{"compound": "cubic perovskite SrCoO3", "space_group": "Pm-3m", "system": "(210) surface", "method": "r²SCAN", "surface energy [J/m2]": 0.98}
{"compound": "chalcopyrite SnBeAs₂", "space_group": "I4̄2d", "system": "(1 1 2) face", "method": "r²SCAN", "remark": "may be polar", "surface energy [J/m2]": 0.88}